Relaxed structures from a DFT study of K on Zn's site in Zn4SeS3 (P-43m)

They can include metastable forms and reference structures, such as a clean host or a free molecule. Learned potentials proposed many of the starting structures, and made any amorphous part.

A periodic cell (KS18Se6Zn23, net moment 1 μB), relaxed in HSE06 with forces of up to 0.11 eV/Å left:
48
Lattice="-5.4591 -5.4591 5.4591 -5.4591 5.4591 5.4591 -5.4591 0 -10.9182" pbc="T T T"
Zn -9.419 3.957 -6.955
Zn -9.478 -1.298 -6.883
Zn -6.851 1.459 -6.81
S -8.019 -2.51 -5.638
Se -5.407 0.044 -5.472
Se -10.912 0.023 -5.449
S -8.199 2.756 -5.402
K -9.647 -4.304 -4.231
Zn -6.828 -1.337 -4.074
Zn -12.33 -1.311 -4.01
Zn -9.503 1.396 -4.049
S -2.739 -0.033 -2.765
S -10.859 2.761 -2.752
S -5.483 -2.707 -2.714
S -8.174 0.016 -2.717
S -13.662 0.081 -2.675
S -5.38 2.679 -2.709
S -11.068 -2.538 -2.575
Zn -4.082 -1.409 -1.405
Zn -9.534 -1.34 -1.369
Zn -6.849 1.408 -1.401
Zn -12.247 1.465 -1.385
Zn -6.825 -4.057 -1.35
Zn -9.469 4.019 -1.318
S -8.162 -2.685 -0.006
Se -5.448 0.001 -0.009
Se -10.923 0.041 0.057
S -8.181 2.653 0.068
Zn -4.028 1.404 1.33
Zn -9.473 -4.035 1.356
Zn -6.863 -1.36 1.398
Zn -6.849 4.026 1.377
Zn -1.497 -1.495 1.492
Zn -12.237 -1.435 1.455
Zn -9.542 1.396 1.469
S -5.455 -2.664 2.749
S -2.693 0.086 2.689
S -5.449 2.672 2.694
S -8.191 -0.004 2.758
S -13.418 -0.214 2.968
Zn -6.959 -3.942 3.952
Zn -9.531 -1.383 4.079
Zn -6.859 1.382 4.07
Se -5.9 5.044 5.01
S -8.158 -2.678 5.47
Se -10.885 -0.001 5.522
S -8.236 2.689 5.46
Zn -9.557 1.408 6.92

A periodic cell (KS18Se6Zn23, charge +3, net moment 2 μB), relaxed in HSE06 with forces of up to 0.11 eV/Å left:
48
Lattice="-5.4591 -5.4591 5.4591 -5.4591 5.4591 5.4591 -5.4591 0 -10.9182" pbc="T T T"
Zn -6.944 -1.412 -9.41
Zn -7.124 1.101 -6.799
S -7.963 -2.658 -5.652
Se -5.338 0.043 -5.609
S -8.211 2.672 -5.488
Se -11.115 -4.778 -4.759
Zn -6.636 -1.347 -4.169
Zn -9.546 1.334 -4.075
S -11.75 -3.312 -3.31
K -9.03 -2.927 -2.949
S -8.057 0.021 -2.816
S -10.854 2.75 -2.819
S -2.709 -0.057 -2.713
Zn -12.197 1.376 -1.537
Zn -9.437 3.986 -1.461
Zn -4.045 -1.421 -1.384
Zn -6.756 1.454 -1.438
Zn -8.873 -0.828 -0.858
S -8.075 -2.781 0.008
Se -5.519 -0.074 -0.036
Se -10.9 0.003 -0.047
S -8.158 2.684 -0.032
Zn -12.239 -1.5 1.285
Zn -9.44 -4.09 1.402
Zn -9.508 1.422 1.404
Zn -4.205 1.354 1.37
Zn -6.884 4.03 1.381
Zn -6.794 -1.436 1.495
S -10.879 -2.77 2.618
S -2.988 -0.155 2.727
S -8.174 0.009 2.694
S -10.892 2.735 2.709
S -5.504 -2.858 2.766
S -13.417 -0.181 2.774
S -5.518 2.719 2.754
Zn -3.822 3.792 3.779
Zn -9.594 -1.354 3.902
Zn -7.005 -4.016 4.063
Zn -4.178 -1.564 4.106
Zn -12.141 1.343 4.08
Zn -6.865 1.35 4.094
S -8.457 -2.755 5.328
Se -10.876 -0.066 5.487
Se -5.48 -0.083 5.481
S -8.137 2.746 5.466
Zn -7.175 -1.326 6.581
Zn -9.527 1.443 6.817
S -8.211 0.015 8.164

A periodic cell (KS18Se6Zn23, net moment 1 μB), relaxed in HSE06:
48
Lattice="-5.4591 -5.4591 5.4591 -5.4591 5.4591 5.4591 -5.4591 0 -10.9182" pbc="T T T"
Zn -6.933 1.464 -6.869
S -8.076 -2.505 -5.702
Se -5.402 0.063 -5.558
S -8.226 2.766 -5.406
Zn -6.857 -1.301 -4.183
Zn -9.532 1.393 -4.071
K -9.133 -4.11 -3.65
S -5.483 -2.642 -2.756
S -8.208 -0.008 -2.753
S -2.695 -0.02 -2.763
S -10.875 2.76 -2.769
S -5.36 2.584 -2.739
S -11.166 -2.488 -2.592
Zn -12.346 1.466 -1.482
Zn -4.043 -1.354 -1.414
Zn -9.635 -1.29 -1.391
Zn -6.866 1.353 -1.415
Zn -6.739 -3.856 -1.277
Zn -9.51 3.899 -1.267
S -8.226 -2.648 -0.022
Se -5.454 0.001 -0.005
Se -0.039 -0.007 -0.038
Se -11.017 0.077 0.054
S -8.185 2.58 0.098
Zn -9.432 -4.117 1.344
Zn -12.179 -1.551 1.403
Zn -1.403 -1.365 1.355
Zn -6.892 -1.338 1.394
Zn -4.049 1.427 1.357
Zn -6.878 3.974 1.434
Zn -9.579 1.362 1.486
S -5.522 -2.694 2.696
S -2.73 0.061 2.669
S -5.438 2.702 2.726
S -8.216 0 2.764
S -13.058 -0.422 3.317
Zn -9.499 -1.467 4.018
Zn -4.089 -1.318 3.963
Zn -6.843 -4.075 4.06
Zn -6.863 1.418 4.066
Zn -4.105 4.092 4.07
S -8.183 -2.72 5.432
Se -10.939 -0.085 5.444
Se -5.476 0.018 5.439
S -8.225 2.732 5.439
Zn -6.94 -1.316 6.831
Zn -9.556 1.478 6.868
S -8.277 0.063 8.161

A periodic cell (KS18Se6Zn23, charge +2, net moment 1 μB), relaxed in HSE06 with forces of up to 0.12 eV/Å left:
48
Lattice="-5.4591 -5.4591 5.4591 -5.4591 5.4591 5.4591 -5.4591 0 -10.9182" pbc="T T T"
Zn -6.948 -1.441 -9.356
Zn -9.572 -1.572 -6.778
Zn -7.101 1.077 -6.772
S -8.047 -2.737 -5.581
Se -5.315 0.04 -5.588
S -8.184 2.671 -5.485
Se -10.924 -0.066 -5.445
Se -11.157 -4.789 -4.768
Zn -6.67 -1.402 -4.257
Zn -9.537 1.352 -4.058
S -11.751 -3.328 -3.329
K -9.043 -2.89 -2.914
S -8.038 0.035 -2.823
S -10.844 2.751 -2.788
S -13.632 0.014 -2.73
S -2.709 -0.044 -2.712
Zn -12.209 1.433 -1.465
Zn -9.376 4.02 -1.473
Zn -4.063 -1.427 -1.396
Zn -6.757 1.478 -1.445
Zn -8.843 -0.816 -0.851
S -8.037 -2.775 0.015
Se -10.877 -0.014 -0.049
Se -5.508 -0.049 -0.034
S -8.149 2.688 -0.01
Zn -12.264 -1.45 1.339
Zn -9.443 -4.065 1.385
Zn -9.514 1.423 1.407
Zn -4.199 1.366 1.374
Zn -6.871 4.054 1.372
Zn -6.781 -1.429 1.492
S -10.867 -2.752 2.626
S -13.531 -0.122 2.671
S -2.99 -0.131 2.73
S -8.164 0.013 2.709
S -10.906 2.726 2.711
S -5.478 -2.831 2.771
S -5.51 2.732 2.761
Zn -3.798 3.792 3.787
Zn -9.61 -1.33 3.916
Zn -7.007 -3.98 4.026
Zn -12.186 1.242 4.013
Zn -6.863 1.363 4.104
S -8.448 -2.739 5.33
Se -10.865 -0.032 5.499
S -8.142 2.757 5.477
Zn -7.158 -1.301 6.577
Zn -9.51 1.425 6.84

A periodic cell (KS18Se6Zn23, charge +1), relaxed in DD-RSH-CAM:
48
Lattice="-5.4591 -5.4591 5.4591 -5.4591 5.4591 5.4591 -5.4591 0 -10.9182" pbc="T T T"
Zn -9.602 -1.608 -6.762
Zn -7.118 1.09 -6.847
S -8.014 -2.725 -5.585
Se -5.315 0.067 -5.619
S -8.199 2.652 -5.485
Se -11.089 -4.801 -4.787
Zn -6.658 -1.382 -4.285
Zn -9.565 1.344 -4.071
S -11.711 -3.283 -3.288
K -9.011 -2.956 -2.957
S -8.049 0.023 -2.842
S -10.866 2.782 -2.837
S -2.714 -0.058 -2.709
S -13.639 0.02 -2.719
Zn -14.744 -1.629 -1.626
Zn -12.203 1.456 -1.499
Zn -6.761 1.466 -1.461
Zn -9.395 4.022 -1.497
Zn -4.071 -1.436 -1.397
Zn -8.857 -0.848 -0.882
Se -10.883 -0.015 -0.078
S -8.034 -2.788 0.001
Se -5.519 -0.054 -0.028
S -8.156 2.683 -0.025
Zn -12.272 -1.46 1.308
Zn -9.427 -4.087 1.378
Zn -9.527 1.423 1.391
Zn -4.171 1.373 1.383
Zn -6.871 4.046 1.373
Zn -6.775 -1.458 1.504
Zn -1.474 -1.311 1.462
S -10.872 -2.766 2.595
S -3.04 -0.168 2.731
S -13.474 -0.142 2.7
S -8.169 0.016 2.69
S -10.918 2.728 2.699
S -5.527 -2.879 2.809
S -5.515 2.735 2.779
Zn -9.625 -1.331 3.892
Zn -12.164 1.224 4.024
Zn -6.866 1.354 4.117
Zn -6.987 -4.096 4.17
S -8.488 -2.745 5.297
Se -5.502 -0.097 5.494
Se -10.839 -0.036 5.521
S -8.154 2.755 5.478
Zn -7.189 -1.376 6.612
Zn -9.508 1.449 6.876

A periodic cell (KS18Se6Zn23, net moment 1 μB), relaxed in DD-RSH-CAM:
48
Lattice="-5.4591 -5.4591 5.4591 -5.4591 5.4591 5.4591 -5.4591 0 -10.9182" pbc="T T T"
Zn -6.938 1.462 -6.879
S -8.098 -2.523 -5.689
Se -5.396 0.07 -5.568
S -8.226 2.763 -5.407
Zn -6.864 -1.293 -4.199
Zn -9.536 1.385 -4.076
K -9.101 -4.101 -3.615
S -5.488 -2.631 -2.768
S -8.212 -0.008 -2.756
S -2.68 -0.02 -2.753
S -10.877 2.757 -2.77
S -5.357 2.571 -2.744
S -11.156 -2.504 -2.609
Zn -12.36 1.467 -1.489
Zn -9.652 -1.282 -1.397
Zn -4.046 -1.348 -1.417
Zn -6.868 1.351 -1.416
Zn -6.723 -3.837 -1.263
Zn -9.516 3.888 -1.263
S -8.24 -2.643 -0.03
Se -5.455 0.002 0
Se -11.031 0.085 0.055
S -8.187 2.572 0.101
Zn -9.419 -4.127 1.344
Zn -12.173 -1.562 1.397
Zn -1.394 -1.359 1.352
Zn -6.902 -1.336 1.391
Zn -4.051 1.431 1.36
Zn -6.878 3.971 1.434
Zn -9.586 1.357 1.49
S -5.528 -2.695 2.685
S -2.736 0.054 2.667
S -5.434 2.712 2.734
S -8.217 0.003 2.769
S -13.041 -0.424 3.331
Zn -9.501 -1.473 4.012
Zn -4.096 -1.328 3.96
Zn -6.826 -4.074 4.075
Zn -6.863 1.427 4.067
S -8.184 -2.722 5.43
Se -10.942 -0.093 5.436
Se -5.481 0.014 5.432
S -8.225 2.742 5.44
Se -5.468 -5.439 5.454
Zn -6.941 -1.321 6.828
Zn -9.562 1.471 6.856
S -8.281 0.061 8.154
Zn -9.563 -1.355 9.541

A periodic cell (KS18Se6Zn23, charge -1), relaxed in DD-RSH-CAM with forces of up to 0.14 eV/Å left:
48
Lattice="-5.4591 -5.4591 5.4591 -5.4591 5.4591 5.4591 -5.4591 0 -10.9182" pbc="T T T"
Zn -6.924 1.398 -6.857
S -7.973 -2.452 -5.753
Se -5.395 0.058 -5.52
S -8.237 2.707 -5.437
Zn -6.811 -1.321 -4.125
Zn -9.527 1.367 -4.07
K -9.297 -3.939 -3.864
S -2.732 -0.039 -2.77
S -10.891 2.713 -2.784
S -5.516 -2.711 -2.718
S -8.194 -0.023 -2.733
S -5.388 2.634 -2.743
S -11.193 -2.476 -2.523
Zn -4.066 -1.406 -1.416
Zn -9.59 -1.325 -1.354
Zn -12.291 1.409 -1.448
Zn -6.868 1.389 -1.413
Zn -9.527 3.948 -1.344
S -8.18 -2.705 -0.054
Se -5.462 -0.011 -0.025
Se -10.965 0.057 0.077
S -8.198 2.626 0.074
Zn -9.449 -4.074 1.349
Zn -4.054 1.422 1.324
Zn -12.269 -1.509 1.389
Zn -6.885 -1.378 1.372
Zn -6.852 4.015 1.388
Zn -9.555 1.386 1.487
S -2.734 0.049 2.632
S -5.516 -2.695 2.719
S -5.451 2.681 2.701
S -8.199 -0.02 2.756
S -13.356 -0.357 3.024
Zn -6.866 -4.098 4.041
Zn -4.078 -1.322 3.962
Zn -9.551 -1.416 4.052
Zn -12.264 1.343 4.12
Zn -6.859 1.398 4.065
Zn -4.091 4.044 4.055
S -8.182 -2.714 5.413
Se -5.477 -0.013 5.443
S -8.227 2.704 5.447
Se -5.532 5.391 5.379
Se -10.86 -0.023 5.535
Zn -6.946 -1.33 6.849
Zn -6.861 4.048 6.819
Zn -9.545 1.442 6.906
S -8.25 0.051 8.21

A periodic cell (KS18Se6Zn23, net moment 1 μB), relaxed in DD-RSH-CAM:
48
Lattice="-5.4591 -5.4591 5.4591 -5.4591 5.4591 5.4591 -5.4591 0 -10.9182" pbc="T T T"
S -8.146 0.088 -8.223
Zn -9.409 3.952 -6.961
Zn -9.477 -1.295 -6.88
Zn -6.846 1.462 -6.808
S -8.034 -2.522 -5.624
Se -5.416 0.036 -5.471
Se -10.912 0.027 -5.448
S -8.193 2.762 -5.4
K -9.674 -4.335 -4.261
Zn -6.831 -1.344 -4.069
Zn -12.327 -1.31 -4.007
Zn -9.502 1.397 -4.049
S -2.737 -0.028 -2.763
S -5.477 -2.709 -2.714
S -8.177 0.017 -2.718
S -13.656 0.083 -2.668
S -5.377 2.676 -2.702
S -10.856 2.768 -2.749
S -11.052 -2.551 -2.59
Zn -6.827 -4.056 -1.355
Zn -4.08 -1.404 -1.406
Zn -9.527 -1.348 -1.37
Zn -6.851 1.407 -1.401
Zn -12.242 1.469 -1.381
Zn -9.468 4.019 -1.315
S -8.159 -2.689 0
Se -10.922 0.034 0.049
Se -5.445 0.005 -0.009
S -8.177 2.654 0.07
Zn -4.026 1.402 1.331
Zn -9.479 -4.04 1.353
Zn -6.863 -1.353 1.398
Zn -6.847 4.03 1.377
Zn -1.503 -1.499 1.501
Zn -12.232 -1.435 1.457
Zn -9.542 1.392 1.467
S -5.452 -2.657 2.747
S -5.448 2.672 2.691
S -8.188 0.001 2.762
S -13.432 -0.204 2.953
Zn -6.962 -3.926 3.95
Zn -9.532 -1.378 4.08
Zn -6.856 1.389 4.074
Se -5.908 5.04 5.002
S -8.159 -2.672 5.475
Se -10.889 0.003 5.52
S -8.241 2.69 5.461
Zn -9.558 1.407 6.921

A periodic cell (KS18Se6Zn23, charge +3), relaxed in DD-RSH-CAM with forces of up to 0.11 eV/Å left:
48
Lattice="-5.4591 -5.4591 5.4591 -5.4591 5.4591 5.4591 -5.4591 0 -10.9182" pbc="T T T"
Zn -6.929 -1.394 -9.43
Zn -7.142 1.096 -6.801
S -7.974 -2.675 -5.646
Se -5.349 0.042 -5.612
S -8.228 2.677 -5.495
Se -11.011 -4.752 -4.72
Zn -6.63 -1.334 -4.149
Zn -9.554 1.338 -4.081
S -11.717 -3.292 -3.289
K -9.007 -2.887 -2.918
S -8.061 0.036 -2.825
S -10.864 2.756 -2.825
S -2.704 -0.062 -2.709
Zn -12.194 1.36 -1.559
Zn -9.451 3.981 -1.461
Zn -4.044 -1.416 -1.377
Zn -6.745 1.465 -1.444
Zn -8.837 -0.803 -0.837
Se -10.89 0 -0.066
S -8.084 -2.785 0.017
Se -5.526 -0.074 -0.028
S -8.165 2.683 -0.04
Zn -12.235 -1.51 1.249
Zn -9.443 -4.107 1.405
Zn -9.512 1.42 1.403
Zn -4.203 1.351 1.376
Zn -6.885 4.029 1.375
Zn -6.791 -1.451 1.505
S -10.882 -2.766 2.604
S -13.432 -0.169 2.74
S -2.993 -0.174 2.721
S -8.174 0.007 2.695
S -10.886 2.735 2.713
S -5.511 -2.888 2.764
S -5.527 2.715 2.752
Zn -3.862 3.818 3.798
Zn -9.597 -1.357 3.895
Zn -6.988 -4.046 4.09
Zn -4.207 -1.574 4.099
Zn -6.865 1.347 4.094
Zn -12.142 1.364 4.093
S -8.462 -2.774 5.319
Se -10.88 -0.066 5.474
Se -5.491 -0.093 5.486
S -8.137 2.749 5.464
Zn -7.193 -1.334 6.577
Zn -9.523 1.437 6.807
S -8.222 0.011 8.169

A periodic cell (KS18Se6Zn23, charge +2, net moment 1 μB), relaxed in DD-RSH-CAM with forces of up to 0.17 eV/Å left:
48
Lattice="-5.4591 -5.4591 5.4591 -5.4591 5.4591 5.4591 -5.4591 0 -10.9182" pbc="T T T"
Zn -6.945 -1.437 -9.354
Zn -9.562 -1.591 -6.757
Zn -7.114 1.066 -6.76
Se -5.307 0.045 -5.596
S -8.062 -2.773 -5.538
S -8.19 2.675 -5.482
Se -10.92 -0.07 -5.442
Se -11.119 -4.794 -4.763
Zn -6.669 -1.408 -4.267
Zn -9.536 1.349 -4.053
S -11.751 -3.339 -3.334
K -9.072 -2.85 -2.876
S -8.022 0.035 -2.83
S -10.847 2.749 -2.786
S -13.633 0.014 -2.727
S -2.712 -0.05 -2.71
Zn -12.215 1.436 -1.457
Zn -6.748 1.492 -1.459
Zn -9.366 4.031 -1.49
Zn -4.071 -1.431 -1.394
Zn -8.788 -0.787 -0.824
Se -10.87 -0.031 -0.074
S -8.025 -2.782 0.01
Se -5.523 -0.05 -0.036
S -8.156 2.686 -0.019
Zn -12.273 -1.434 1.334
Zn -9.436 -4.067 1.381
Zn -9.532 1.422 1.401
Zn -4.198 1.365 1.376
Zn -6.874 4.05 1.366
Zn -6.77 -1.446 1.503
S -10.866 -2.743 2.608
S -13.559 -0.087 2.636
S -3.003 -0.143 2.736
S -8.159 0.016 2.698
S -10.915 2.725 2.71
S -5.469 -2.845 2.786
S -5.509 2.737 2.76
Zn -3.816 3.812 3.805
Zn -9.61 -1.326 3.906
Zn -7.005 -3.991 4.034
Zn -12.197 1.228 3.999
Zn -6.858 1.364 4.1
S -8.454 -2.74 5.324
Se -10.862 -0.033 5.497
S -8.137 2.761 5.475
Zn -7.166 -1.296 6.569
Zn -9.503 1.427 6.838
